Computed values

Q: What does PET-OMAD-S (machine-learned potential) give for the (10-10) surface of Ta2Nb2BC (P-3m1) (10.8 Å film)?
A: The surface energy is 3.1 J/m².

Task: estimate the PW91 result for a (112̄0) slab of wurtzite InN (P6₃mc) (7.2 Å thick layer) (remark: doubtful: it includes the strain energy of another functional's geometry).
Answer: surface energy 1.3 J/m²

Task: estimate the AM05 result for a (0001) slab of 2H-Ag (9.6 Å thick layer) (remark: doubtful: it includes the strain energy of another functional's geometry).
Answer: surface energy 0.9 J/m²
As measured, Ag (Fm-3m) has a mean surface energy of 1.13 J/m² (solid-vapor interface).

Task: estimate the DFT-PBEsol result for the (11-20) surface of WC-type MoN (P-6m2) (7.2 Å film) (remark: doubtful: it includes the strain energy of another functional's geometry).
Answer: surface energy 2.3 J/m²

Task: estimate the MACE-MPA-0 (machine-learned potential) result for a (100) slab of ordered In₀.₅Ga₀.₅P (Pmn2₁) (6.0 Å thick layer).
Answer: surface energy 0.6 J/m²

Task: estimate the AM05 result for a (010) slab of CrHfN₃Ta (Imm2) (8.7 Å thick layer) (remark: doubtful: it includes the strain energy of another functional's geometry).
Answer: surface energy 1.2 J/m²

Task: estimate the DFT-PBEsol result for a (100) slab of Al₂GaInN₄ (I4̄) (6.8 Å thick layer).
Answer: surface energy 2.6 J/m²

Q: What does PET-MAD-S 1.6 (machine-learned potential) give for a (001) slab of ZrSi2-type HfSi₂ (5.5 Å thick layer)?
A: The surface energy is 1.8 J/m².